DFT results

We ran SevenNet-0 (machine-learned potential) on Ni2PdO4 [Cmmm] (remark: not the ground state; doubtful: the cell and its end members may not have kept one structure) and found that its alloy formation enthalpy from the Cmmm parent compounds Ni₃O₄ and Pd₃O₄ is -89.47 meV/atom.